Computed values

[rev-vdW-DF2] Br₂HfMnO₂ (space group Cmm2, No. 35): formation energy = -2.2 eV/atom
[vdW-DF-C09] AsBInSb (space group R3m, No. 160): formation energy = 0.1 eV/atom